Computed values

[r2SCAN+rVV10, from the optical spectrum] Nb8 Pd1 (space group #69), wavelength: 633, thickness: 10: plasma energy of the free electrons = 6.40 eV
[an independent-particle absorption spectrum (r2SCAN+rVV10, shifted to HSE06's gap)] YOBr2 (space group C2/m): birefringence at 589 nm = 0.424, refractive index at 589 nm = 2.05, computed height of the onset of absorption above the band gap = 0.30 eV